DFT results

formula & space group & method & result \\
\hline
alpha-BiB3O6 & C2 & r2SCAN shifted to the HSE06 gap & refractive index for 589 nm light polarised at an angle of 4° to the b-axis 1.78; refractive index for 589 nm light polarised at an angle of 52° to the a-axis 1.80; principal index of refraction at λ = 589 nm with vibration direction 37° from c 1.91 \\
C12H12F4O8Zn & P-1 & r2SCAN+rVV10 shifted to the HSE06 gap & refractive index for 589 nm light polarised at an angle of 43° to the a-axis 1.52; refractive index for 589 nm light polarised at an angle of 10° to the b-axis 1.72; principal index of refraction at λ = 589 nm with vibration direction 36° from c 1.75 \\
Li3MnNbO6 & C2 & r2SCAN+U shifted to the HSE06 gap & RI (λ = 589 nm, ⊥ ab plane) 2.12; refractive index n_b at 589 nm 2.22; refractive index n_a at 589 nm 2.25 \\
Na3Al(HPO4)(PO4)(OH) & C2/m & r2SCAN shifted to the HSE06 gap & refractive index n_b at 589 nm 1.52; principal index of refraction at λ = 589 nm with vibration direction 10° from c 1.53; refractive index for 589 nm light polarised at an angle of 17° to the a-axis 1.55 \\
Bi3SbTe6 & P21/m & r2SCAN shifted to the HSE06 gap + SOC & refractive index n_b at 589 nm 4.36; refractive index for 589 nm light polarised at an angle of 29° to the a-axis 4.78; principal index of refraction at λ = 589 nm with vibration direction 10° from c 4.57 \\
LiErS2 & R-3m & r2SCAN shifted to the HSE06 gap & refractive index perpendicular to the c axis at 589 nm 2.45; refractive index n_c at 589 nm 2.34 \\
La2NiSnO6 & P21/c & r2SCAN+U shifted to the HSE06 gap & refractive index at 589 nm for light polarized nearly perpendicular to the ab plane 2.08; refractive index for 589 nm light polarised at an angle of 5° to the b-axis 2.09; refractive index for 589 nm light polarised at an angle of 7° to the a-axis 2.10 \\
CsRu(SO4)2 & R-3 & r2SCAN shifted to the HSE06 gap & refractive index perpendicular to the c axis at 589 nm 1.79; refractive index n_c at 589 nm 1.75 \\